According to rev-vdW-DF2, the ScSi(010) slab with one Mg atom substituted at the Si site 5.4 Å below its Sc-terminated surface (c < a < b setting) has a Δz of Mg from the topmost clean-surface atoms (positive outward) of -5.23 angstrom, a Mg displacement from the ideal lattice site of 0.16 angstrom, a Mg–Si NN distance of 2.56 angstrom, a Mg–Sc NN distance of 2.82 angstrom, a net charge on magnesium (Bader partitioning) of 0.39 e and a greatest distance moved by a host atom of 0.22 angstrom.